{"formula": "Ti(HI)(NH)I* dissociation into Ti(NH)I* and HI* on the N/Ti-terminated TiN(100) surface", "xc": "optB88-vdW//rev-vdW-DF2", "remark": "this method puts whole depositions too far uphill", "reaction energy with each species adsorbed separately [eV]": 0.28}
{"formula": "dissociation of adsorbed CHCHCH into adsorbed C2H2 and CH on the Si-terminated NiSi2(111) surface", "xc": "rev-vdW-DF2", "remark": "not checked against measurements", "reaction energy with each species adsorbed separately [eV]": 1.15}
{"formula": "reaction Al(CH3CH(CH2)CH3)Cl* → Al(CH3CH(CH2)CH3)* + Cl* on Al-terminated θ-CuAl2(001)", "xc": "optB88-vdW//rev-vdW-DF2", "remark": "this method puts whole depositions too far uphill", "reaction energy with each species adsorbed separately [eV]": 0.36}
{"formula": "Cu native-oxide surrogate, Cu2O(100) with 5.6 bridging OH per square nanometer", "case": "reaction O-H* + Ru(PhEt)(Et-chd) → O-Ru(PhEt)(Et-chd·H)* (Ru(PhEt)(Et-chd) = (1-ethyl-1,4-cyclohexadiene)(ethylbenzene)ruthenium), 1.43 nm² cell", "xc": "HSE06-D3(BJ)//r2SCAN+rVV10", "remark": "not checked against measurements", "adsorbed-product state energy with respect to the isolated reactants [eV]": -0.29}
{"formula": "conversion of surface-bound Al(CH3)3Cl and MoOCl3 into surface-bound Al(CH3)2Cl and MoO(CH3)Cl3 on Mo(321)", "xc": "optB88-vdW//rev-vdW-DF2", "remark": "this method puts whole depositions too far uphill", "reaction energy with each species adsorbed separately [eV]": -0.35}
{"formula": "clean (110)-oriented GaSb surface", "case": "reaction Te (adatom) + Sb (top layer) → Te (top layer) + Sb (adatom) (an adatom's exchange into the top layer), 1.58 nm² cell", "xc": "rev-vdW-DF2//r2SCAN+rVV10", "remark": "not checked against measurements", "energy change of the reaction [eV]": 0.08}
{"formula": "the reaction Al(C2H5)(CH3)* → Al(CH3)* + C2H5* on Al-terminated Al3Ti(110)", "xc": "r2SCAN+rVV10//rev-vdW-DF2", "remark": "this method puts whole depositions too far uphill", "reaction energy with each species adsorbed separately [eV]": 0.03}
{"formula": "reaction Si(CH3)3(N(C(CH3)(NCH(CH3)2))(CH(CH3)2))* → Si(CH3)2(N(C(CH3)(NCH(CH3)2))(CH(CH3)2))* + CH3* on Cu(111)", "xc": "rev-vdW-DF2", "remark": "not checked against measurements", "reaction energy with each species adsorbed separately [eV]": 0.24}
{"formula": "Ir(CH2CHCCH2)_ads → Ir_ads + CH2CHCCH2_ads on iridium (211)", "xc": "rev-vdW-DF2", "remark": "this method puts whole depositions too far uphill", "reaction energy with each species adsorbed separately [eV]": 0.05}
{"formula": "a-SiO2 (4.1 OH/nm²)", "case": "reaction O-H* + Ti(NMe2)4 → O-Ti(NMe2)3* + HNMe2 (Ti(NMe2)4 = tetrakis(dimethylamido)titanium) at a full inhibitor layer of bis(dimethylamino)dimethylsilane (bound by SiMe2(NMe2)2 + H* → SiC4H12N* + C2H7N; 2.1 per nm²), 1.45 nm² cell", "xc": "rev-vdW-DF2//r2SCAN+rVV10", "remark": "not checked against measurements; one patch of a glass that a learned potential made; the slab has a lower form", "adsorbed-product state energy with respect to the isolated reactants [eV]": -0.28, "ΔE_rxn (separated reactants → separated products) [eV]": -0.42}
{"formula": "clean ruthenium (0001) surface", "case": "reaction Ru(chd)(CO)3 → Ru(chd)(CO)2* + CO* (Ru(chd)(CO)3 = tricarbonyl(1,3-cyclohexadiene)ruthenium) at a full inhibitor layer of pyridine (bound by pyridine → pyridine*; 2.5 per nm²), 1.57 nm² cell", "xc": "r2SCAN+rVV10", "remark": "not checked against measurements; the inhibitors move aside, over an unknown barrier", "adsorbed-product state energy with respect to the isolated reactants [eV]": -2.54}
{"formula": "surface reaction cyclo[CH2CH2CH2CH2CH2CH2](ads) → cyclo[CH2CH2CH2CH2CH2CH](ads) + H(ads) on Rh(211)", "xc": "r2SCAN+rVV10//rev-vdW-DF2", "remark": "not checked against measurements; the slab's lower magnetic state isn't used", "reaction energy with each species adsorbed separately [eV]": -0.30}
{"formula": "the reaction Al(CH3)3* + TaF5* → Al(CH3)3F* + TaF4* on Al-terminated Al3Ta(110)", "xc": "rev-vdW-DF2", "remark": "this method puts whole depositions too far uphill", "reaction energy with each species adsorbed separately [eV]": -0.08}
{"formula": "the reaction Mo(NH)(OH)* → Mo(OH)N* + H* on Mo/N-terminated β-Mo2N(001)", "xc": "r2SCAN+rVV10//rev-vdW-DF2", "remark": "this method puts whole depositions too far uphill", "reaction energy with each species adsorbed separately [eV]": 0.21}
{"formula": "clean Si(001)-(2×1) apart from the reaction site", "case": "reaction AsHC(CH3)3* → AsH* + H* + CH2C(CH3)2(g) (β-hydride elimination; the group's β H atom goes to a surface Si atom that is two bonds from its site) at the two atoms of one dimer (Si-AsHC(CH3)3 and Si-H), 2.36 nm² cell", "xc": "rev-vdW-DF2//r2SCAN+rVV10", "remark": "not checked against measurements; a bare dimer is flat rather than buckled in some state", "E_rxn to fully separated products [eV]": 1.29, "pre-desorption reaction energy (to adsorbed products) [eV]": 0.99, "ΔE_des of the gaseous product [eV]": 0.30}
{"formula": "surface reaction Al(acac)I(ads) → Al(acac)(ads) + I(ads) on NiAl(110) (Al/Ni-terminated)", "case": "acac: acetylacetonate", "xc": "optB88-vdW//rev-vdW-DF2", "remark": "this method puts whole depositions too far uphill", "reaction energy with each species adsorbed separately [eV]": 0.21}
{"formula": "MoO2Cl2* dissociation to MoOCl2* and O* on Mo/Si-terminated t-MoSi2(110)", "xc": "rev-vdW-DF2", "remark": "this method puts whole depositions too far uphill", "reaction energy with each species adsorbed separately [eV]": -0.30}
{"formula": "SiBr2CH3* → SiBrCH3* + Br* on the Si-terminated TaSi2(10-12) surface", "xc": "r2SCAN+rVV10//rev-vdW-DF2", "remark": "not checked against measurements", "reaction energy with each species adsorbed separately [eV]": -0.50}
{"formula": "a-TiO2 (4.1 OH/nm²)", "case": "reaction O-H* + HfCl4 → O-HfCl3* + HCl at a full inhibitor layer of ethanol (bound by EtOH + OH* → C2H5O* + H2O; 4.1 per nm²), less one molecule per cell,, 1.46 nm² cell", "xc": "rev-vdW-DF2//r2SCAN+rVV10", "remark": "not checked against measurements; one patch of a glass that a learned potential made", "ΔE_rxn (separated reactants → separated products) [eV]": -0.41}
{"formula": "SiF2I* → SiF2* + I* on Ni/Si-terminated NiSi(111)", "xc": "optB88-vdW//rev-vdW-DF2", "remark": "not checked against measurements", "reaction energy with each species adsorbed separately [eV]": -0.55}
{"formula": "reaction Al(N(CH3)2)(CH3)* → Al(N(CH3)2)* + CH3* on Al/Sc-terminated Al3Sc(111)", "xc": "RPBE//rev-vdW-DF2", "remark": "this method puts whole depositions too far uphill", "reaction energy with each species adsorbed separately [eV]": 0.38}
{"formula": "AlN(0001) surface terminated by NH2 on three quarters of the top Al and by NH3 on the remaining quarter", "case": "reaction Ru(C6H6)(chd) → Ru(C6H6)* + chd (Ru(C6H6)(chd) = (benzene)(1,3-cyclohexadiene)ruthenium), 1.00 nm² cell", "xc": "rev-vdW-DF2//r2SCAN+rVV10", "remark": "not checked against measurements; the polar slab has an unscreened field", "adsorbed-product state energy with respect to the isolated reactants [eV]": 1.88, "ΔE_rxn (separated reactants → separated products) [eV]": 2.46, "gaseous product desorption energy [eV]": 0.59}
{"formula": "W(C2H5)F* → W(C2H5)* + F* on W(110)", "xc": "optB88-vdW//rev-vdW-DF2", "remark": "this method puts whole depositions too far uphill", "reaction energy with each species adsorbed separately [eV]": 0.83}
{"formula": "CH2* → CH* + H* on the Si-terminated CoSi2(111) surface", "xc": "RPBE//rev-vdW-DF2", "remark": "not checked against measurements", "reaction energy with each species adsorbed separately [eV]": 0.86}